DFT results

TiV8 (I4/mmm), (110) surface / the study of adsorption in HSE06+D4 (starting from r2SCAN's structures) / HSE06-D4 E_ad of H: -1.12 eV / OH adsorption energy (HSE06+D4): -2.19 eV / difference in adsorption energies (H minus OH) at the HSE06-D4 level: 1.07 eV
HfNiBi (Pmma, orthorhombic), (100) slab / the study of adsorption in HSE06+D4 (starting from r2SCAN's structures) / HSE06-D4 E_ad of H: -1.17 eV
Pr2VO4(AsO4) (I-4m2, tetragonal), (100) slab / the study of adsorption in HSE06+D4 (starting from r2SCAN's structures) / HSE06-D4 E_ad of H: -0.27 eV
BiAuTe (C2/m), (100) surface / the study of adsorption in HSE06+D4 (starting from r2SCAN+rVV10's structures) / HSE06-D4 E_ad of H: 0.39 eV / HSE06-D4 E_ad of Cl: -0.66 eV / difference in adsorption energies ΔE_ads(H) − ΔE_ads(Cl) from D4-corrected HSE06: 1.05 eV
Mg4Zr (I4/mmm, tetragonal), (001) slab / the study of adsorption in HSE06+D4 (starting from r2SCAN's structures) / HSE06-D4 E_ad of H: 0.08 eV / HSE06-D4 E_ad of S: -2.61 eV / difference in adsorption energies ΔE_ads(H) − ΔE_ads(S) from D4-corrected HSE06: 2.68 eV
CaTh3As4 (Pm-3m, cubic), (100) slab / the study of adsorption in HSE06+D4 (starting from r2SCAN's structures) / HSE06-D4 E_ad of H: 0.17 eV / HSE06-D4 E_ad of N: -0.33 eV / difference in adsorption energies ΔE_ads(H) − ΔE_ads(N) from D4-corrected HSE06: 0.50 eV
rock-salt PbTe, (100) slab / the study of adsorption in HSE06+D4 (starting from r2SCAN+rVV10's structures) (remark: at this coverage) / HSE06-D4 E_ad of H: 1.48 eV
TiNb3C3 (Pm-3m, cubic), (100) slab / the study of adsorption in HSE06+D4 (starting from r2SCAN's structures) / HSE06-D4 E_ad of H: -1.423 eV
Heusler TmPd2In, (110) slab / the study of adsorption in HSE06+D4 (starting from r2SCAN's structures) / HSE06-D4 E_ad of H: -0.56 eV / HSE06-D4 E_ad of S: -2.34 eV / difference in adsorption energies ΔE_ads(H) − ΔE_ads(S) from D4-corrected HSE06: 1.78 eV
MgSnP2 (I-42d, tetragonal), (110) slab / the study of adsorption in HSE06+D4 (starting from r2SCAN+rVV10's structures) / HSE06-D4 E_ad of H: -0.47 eV
Bi2Sn3Te6 (R-3m, rhombohedral), (0001) slab / the study of adsorption in HSE06+D4 (starting from r2SCAN+rVV10's structures) / HSE06-D4 E_ad of H: 1.21 eV
Ag3AuCd (Cm, monoclinic), (31-2) slab / the study of adsorption in HSE06+D4 (starting from r2SCAN's structures) (remark: on one of two sides that nearly tie) / HSE06-D4 E_ad of H: 0.02 eV / HSE06-D4 E_ad of Cl: -0.99 eV / difference in adsorption energies ΔE_ads(H) − ΔE_ads(Cl) from D4-corrected HSE06: 1.01 eV
Ti2Nb3B6 (Cmmm, orthorhombic), (010) slab / the study of adsorption in HSE06+D4 (starting from r2SCAN's structures) / HSE06-D4 E_ad of H: -1.23 eV
Ba3SnO4 (P2_1/c, monoclinic), (101) slab, slab: large / the study of adsorption in HSE06+D4 (starting from r2SCAN's structures) / HSE06-D4 E_ad of H: 0.14 eV
Ir2NiSi (I4/mcm, tetragonal), (101) slab / the study of adsorption in HSE06+D4 (starting from r2SCAN's structures) / HSE06-D4 E_ad of H: -0.78 eV / CO adsorption energy (HSE06+D4): -2.59 eV / difference in adsorption energies (H minus CO) at the HSE06-D4 level: 1.81 eV
ordered Hf0.75Zr0.25N (Pm-3m, cubic), (100) slab / the study of adsorption in HSE06+D4 (starting from r2SCAN's structures) (remark: on one of two sides that nearly tie) / HSE06-D4 E_ad of H: -0.63 eV
Rh2HfGa (I4/mmm, tetragonal), (112) slab / the study of adsorption in HSE06+D4 (starting from r2SCAN's structures) / HSE06-D4 E_ad of H: -0.74 eV / HSE06-D4 E_ad of S: -2.13 eV / difference in adsorption energies ΔE_ads(H) − ΔE_ads(S) from D4-corrected HSE06: 1.40 eV
MnP-type PdGe (Pnma), (011) surface / the study of adsorption in HSE06+D4 (starting from r2SCAN's structures) / HSE06-D4 E_ad of H: -0.24 eV / HSE06-D4 E_ad of S: -0.52 eV / difference in adsorption energies ΔE_ads(H) − ΔE_ads(S) from D4-corrected HSE06: 0.27 eV
HfSb (Cmcm, orthorhombic), (001) slab / the study of adsorption in HSE06+D4 (starting from r2SCAN's structures) / HSE06-D4 E_ad of H: -0.941 eV
Y3GaO6 (Cmc21), (110) surface / the study of adsorption in HSE06+D4 (starting from r2SCAN's structures) (remark: at this coverage) / HSE06-D4 E_ad of H: 1.065 eV
RhBiSb (P2_1/c, monoclinic), (100) slab / the study of adsorption in HSE06+D4 (starting from r2SCAN's structures) / HSE06-D4 E_ad of H: -0.27 eV / CO adsorption energy (HSE06+D4): -1.79 eV / difference in adsorption energies (H minus CO) at the HSE06-D4 level: 1.52 eV
NiAuSb4 (P2_1/c, monoclinic), (010) slab / the study of adsorption in HSE06+D4 (starting from r2SCAN's structures) / HSE06-D4 E_ad of H: 0.23 eV / HSE06-D4 E_ad of Cl: -0.46 eV / difference in adsorption energies ΔE_ads(H) − ΔE_ads(Cl) from D4-corrected HSE06: 0.69 eV
Cu4GeS4 (P2_1/c, monoclinic), (010) slab / the study of adsorption in HSE06+D4 (starting from r2SCAN's structures) / HSE06-D4 E_ad of H: 0.75 eV
clinopyroxene CaZnGe2O6 (C2/c), (110) surface / the study of adsorption in HSE06+D4 (starting from r2SCAN's structures) / HSE06-D4 E_ad of H: 0.664 eV
Rh2Be2Zn (I4/mmm), (110) surface / the study of adsorption in HSE06+D4 (starting from r2SCAN's structures) / HSE06-D4 E_ad of H: -0.53 eV / CO adsorption energy (HSE06+D4): -1.963 eV / difference in adsorption energies (H minus CO) at the HSE06-D4 level: 1.43 eV
Ta2NbRu (Fm-3m, cubic), (110) slab / the study of adsorption in HSE06+D4 (starting from r2SCAN's structures) / HSE06-D4 E_ad of H: -1.19 eV
ordered Hf0.5Ti0.5N (R-3m, rhombohedral), (10-14) slab / the study of adsorption in HSE06+D4 (starting from r2SCAN's structures) / HSE06-D4 E_ad of H: -0.42 eV / OH adsorption energy (HSE06+D4): -1.76 eV / difference in adsorption energies (H minus OH) at the HSE06-D4 level: 1.34 eV
ordered TiGe0.125Si0.875 (P-1, triclinic), (1-11) slab / the study of adsorption in HSE06+D4 (starting from r2SCAN's structures) / HSE06-D4 E_ad of H: -0.35 eV
HfZr2Sb (I-4), (110) surface / the study of adsorption in HSE06+D4 (starting from r2SCAN's structures) / HSE06-D4 E_ad of H: -1.38 eV / OH adsorption energy (HSE06+D4): -2.52 eV / difference in adsorption energies (H minus OH) at the HSE06-D4 level: 1.14 eV
La3MnGaSe7 (P6_3, hexagonal), (10-10) slab / the study of adsorption in HSE06+D4 (starting from r2SCAN+rVV10's structures) / HSE06-D4 E_ad of H: 0.56 eV
Mg2Ga2Te5 (P-3m1), (0001) surface / the study of adsorption in HSE06+D4 (starting from r2SCAN+rVV10's structures) (remark: at this coverage) / HSE06-D4 E_ad of H: 1.51 eV
ordered Hf0.25Zr0.75C (Pm-3m, cubic), (100) slab / the study of adsorption in HSE06+D4 (starting from r2SCAN's structures) (remark: on one of two sides that nearly tie) / HSE06-D4 E_ad of H: -0.80 eV / OH adsorption energy (HSE06+D4): 0.15 eV / difference in adsorption energies (H minus OH) at the HSE06-D4 level: -0.95 eV